Simulation summary

## thortveitite (scandium disilicate), (001) biaxial strain, ε = -1%
DFT (PBE) results
remark: doubtful
reciprocal of the direction-averaged inverse hole effective mass: 3.362 mₑ

## Ba3 O9 Ti2 Zr1 (P4mm, No. 99), +2% (001) biaxial strain, out-of-plane dimension fixed
SCAN results
strain energy E_s: 12.84 meV/atom
average in-plane stress (tensile positive): 7.582 GPa